molecule of O$_{2}$ occupying an interstice of a low-density amorphous InGaZnO$_{4}$ network (mass density 5.53 g/cm³), void-adjacent site where it sits as triplet O$_{2}$ in charge state 0, neither O bonded to a metal / DD-PBE0 (remark: a learned potential made the glass; not checked against measurements, and a related check on crystals missed; one site in one model; includes a lasting rearrangement of the glass) / correlation energy U including structural relaxation: 0.18 eV
decomposition of the MoI adsorbate to Mo and I adatoms on molybdenum (110) / harmonic transition-state theory on optB88-vdW//rev-vdW-DF2 (remark: the same calculation in rev-vdW-DF2 missed its lab check on barriers) / log10 k$_{fwd}$ (s⁻¹) at 200 °C: 10.8 / log10 k$_{fwd}$ (s⁻¹) at 300 °C: 11.1 / log10 k$_{fwd}$ (s⁻¹) at 400 °C: 11.2 / log10 of the backward rate constant in site⁻¹ s⁻¹ at 300 °C and unit coverages: 10.1
Cu$_{2}$O(100) surface bearing 5.6 bridging OH groups per nm², representing the native oxide of copper, reaction O-H* + Hf(NO3)4 → O-Hf(NO3)3* + HNO3, supercell area 1.43 nm², p$_{gas}$ = 10 Pa / transition-state theory on HSE06-D3(BJ)//r2SCAN+rVV10 (remark: r2SCAN+rVV10 missed its lab check on sticking probabilities) / Arrhenius activation energy of the reaction from the adsorbed state at 250 °C: 0.45 eV / lg(k/s⁻¹) for the reaction starting from the adsorbed state, 250 °C: 8.9 / log10 of the reverse rate constant in s⁻¹ at 250 °C: 12.5 / log10 of the reactive sticking coefficient at 250 °C: 0.0
monoclinic Al8 Mo3 (C2/m, No. 12), hop of a host Mo atom into an adjacent Mo vacancy, Mo(2a) → Mo(4i) jump, distance 3.68 Å, fractional displacement (0.09, 0, -0.34), cell angle β = 101° / LAK + a wind-force scattering model (remark: the same calculation in r2SCAN missed its lab check; the scattering model may not suit this case; may be far off, as the crystal has few carriers; another atom leaves its site on the way; the calculated sign isn't robust; its sign is often wrong in transition metals) / K (= Z*$_{w}$·ρ, j ∥ jump direction, negative along the electron flow): 473 μΩ-cm
gas-phase dissociative electron attachment e⁻ + TiCl3(NHMe) → TiCl3 + NHMe⁻ / PBE0-D3(BJ)//ωB97X-D3(BJ) (remark: not checked against measurements) / 0 K thermochemical threshold energy: 2.87 eV
elementary step *Al(N(CH$_{3}$)$_{2}$)(CH$_{3}$) → *Al(N(CH$_{3}$)$_{2}$) + *CH$_{3}$ on Al$_{3}$Ta(110) (Al termination) / RPBE//rev-vdW-DF2 (remark: this method puts whole depositions too far uphill) / ΔE$_{r}$ (each adsorbed species calculated separately): 0.78 eV
the gas-phase dissociation Si(NH2)(NMe2)2⁻ → Si(NMe2)2 + NH2⁻ / ωB97M-V//ωB97X-D3(BJ) (remark: not checked against measurements) / dissociation energy at 0 K: 2.79 eV
amorphous In-Ga-Zn oxide (In:Ga:Zn = 2:2:1), O atom (bonded to 1 In, 1 Ga and 1 Zn at 1.86 to 2.09 Å), defect-free, quenched sample 2 / r2SCAN with semicore states (remark: such values missed their lab check; a learned potential made the glass; the sign means little, as η is near 1) / ¹⁷O quadrupolar coupling constant C_Q: -3.48 MHz